Calculated properties

Task: estimate the B2GP-PLYP-D3(BJ)//ωB97X-D3(BJ) result for the gas-phase dissociative ionization e⁻ + InMe3(NMe3) → InMe3 + NMe3⁺ + 2 e⁻ (remark: not checked against measurements).
Answer: reaction threshold energy from thermochemistry at 0 K 8.59 eV